Computed values

formula & case & method & result \\
\hline
the first intermediate in the aqueous cleavage of the Si-N bond of SiH(NH2)2-NHSiH3 (a cluster model of hydrogen-rich nitride or polysilazane) by HF with H3O⁺ & 3 further explicit waters, etchant at 1 mol/L, its parts already together, associative path; at this point: adduct & ωB97M-V/SMD//B3LYP-D4 & WBI of the Si–N bond to the leaving group 0.83; q$_{IAO}$(central Si) 1.57 e; IAO charge on the leaving N -1.17 e; bond order (Wiberg) of the new Si–F linkage 0.48 \\
fourth transition state in the aqueous cleavage of the Si-N bond of Si(NH2)2F-NH2 (a cluster model of silicon nitride) by water (helped by H3PO4) & 3 further explicit waters, etchant at 1 mol/L, associative path; at this point: Si-O forms and H transfer & ωB97M-V/SMD//B3LYP-D4 & WBI of the Si–N bond to the leaving group 0.55; q$_{IAO}$(central Si) 1.87 e; IAO charge on the leaving N -0.78 e; Si-O Wiberg bond order (forming bond) 0.10 \\
third transition state for Si–N bond cleavage by aqueous HF in the silicon nitride cluster model Si(NH$_2$)F$_2$-NH$_2$ & 3 further explicit waters, etchant at 1 mol/L, associative path; at this point: 2 H transfers & ωB97M-V/SMD//B3LYP-D4 & WBI of the Si–N bond to the leaving group 0.66; q$_{IAO}$(central Si) 1.94 e; IAO charge on the leaving N -0.94 e \\
the sixth transition state in the aqueous cleavage of the Si-N bond of Si(NH2)3-NHSiF3 (a cluster model of silicon nitride) by water (helped by H3PO4) & 3 further explicit waters, etchant at 1 mol/L, associative path; at this point: Si-N breaks & ωB97M-V/SMD//B3LYP-D4 & WBI of the Si–N bond to the leaving group 0.13; q$_{IAO}$(central Si) 1.79 e; IAO charge on the leaving N -1.04 e \\
fifth transition state in the aqueous cleavage of the Si-N bond of Si(NH2)F2-N(SiH3)2 (a cluster model of silicon nitride) by water (helped by H3PO4) & 3 further explicit waters, etchant at 1 mol/L, associative path; at this point: H transfer & ωB97M-V/SMD//B3LYP-D4 & WBI of the Si–N bond to the leaving group 0.61; q$_{IAO}$(central Si) 1.91 e; IAO charge on the leaving N -1.22 e \\
third intermediate in the aqueous cleavage of the Si-N bond of Si(OH)3-NH2 (a cluster model of silicon nitride) by F⁻ & 2 further explicit waters, etchant at 1 mol/L, associative path; at this point: adduct & ωB97M-V/SMD//B3LYP-D4 & WBI of the Si–N bond to the leaving group 0.37; q$_{IAO}$(central Si) 1.86 e; IAO charge on the leaving N -0.77 e; bond order (Wiberg) of the new Si–F linkage 0.48 \\
the first transition state in the aqueous cleavage of the Si-N bond of SiCl(OH)2-NHSiH3 (a cluster model of nitride with leftover Cl) by acid hydrolysis with H3O⁺ & 3 further explicit waters, etchant at 1 mol/L, associative path; at this point: Si-O forms & ωB97M-V/SMD//B3LYP-D4 & WBI of the Si–N bond to the leaving group 0.55; q$_{IAO}$(central Si) 1.70 e; IAO charge on the leaving N -0.95 e; Si-O Wiberg bond order (forming bond) 0.21 \\
the fourth transition state in the aqueous cleavage of the Si-N bond of Si(NH2)3-NHSi(NH2)3 (a cluster model of silicon nitride) by HF & 3 further explicit waters, etchant at 1 mol/L, associative path; at this point: Si-N breaks & ωB97M-V/SMD//B3LYP-D4 & WBI of the Si–N bond to the leaving group 0.09; q$_{IAO}$(central Si) 1.84 e; IAO charge on the leaving N -1.02 e \\
the second transition state in the aqueous cleavage of the Si-N bond of SiF3-N(SiH3)2 (a cluster model of silicon nitride) by HF & 3 further explicit waters, etchant at 1 mol/L, associative path; at this point: H transfer & ωB97M-V/SMD//B3LYP-D4 & WBI of the Si–N bond to the leaving group 0.60; q$_{IAO}$(central Si) 2.02 e; IAO charge on the leaving N -1.21 e \\
third transition state for Si–N bond cleavage by aqueous HF in the silicon nitride cluster model Si(NH$_2$)$_2$F-NHSiH$_3$ & 1 further explicit water, etchant at 1 mol/L, associative path; at this point: Si-N breaks & ωB97M-V/SMD//B3LYP-D4 & WBI of the Si–N bond to the leaving group 0.05; q$_{IAO}$(central Si) 1.96 e; IAO charge on the leaving N -1.03 e \\
the fifth transition state in the aqueous cleavage of the Si-N bond of Si(NH2)2(OH)-NHSiH3 (a cluster model of silicon nitride) by acetic acid & 3 further explicit waters, etchant at 1 mol/L, associative path; at this point: H transfer & ωB97M-V/SMD//B3LYP-D4 & WBI of the Si–N bond to the leaving group 0.53; q$_{IAO}$(central Si) 1.74 e; IAO charge on the leaving N -1.02 e \\
second intermediate in the aqueous cleavage of the Si-N bond of Si(NH2)2-NH in the ring Si(NH2)2NH(SiH2NH)2 (a cluster model of silicon nitride) by HF & 3 further explicit waters, etchant at 1 mol/L, associative path; at this point: adduct & ωB97M-V/SMD//B3LYP-D4 & WBI of the Si–N bond to the leaving group 0.74; q$_{IAO}$(central Si) 1.76 e; IAO charge on the leaving N -1.19 e; bond order (Wiberg) of the new Si–F linkage 0.48 \\